TeSe [Fm-3m] by DFT-HSE06 (remark: doubtful: it includes the strain energy of another functional's geometry) → E − E(P1) 176.3 meV atom⁻¹
SeO₂ [I4₁/amd] by RPA@r2SCAN (remark: doubtful: it includes the strain energy of another functional's geometry) → E − E(P1) 585.7 meV atom⁻¹
ZrSeTe [C2/m] by PET-MAD-S 1.6 (machine-learned potential) (remark: doubtful: it includes the strain energy of another functional's geometry) → E − E(P1) -5.29 meV atom⁻¹
AlSe₂ [Pa-3] by OFR2 (remark: doubtful: it includes the strain energy of another functional's geometry) → E − E(P1) 107.6 meV atom⁻¹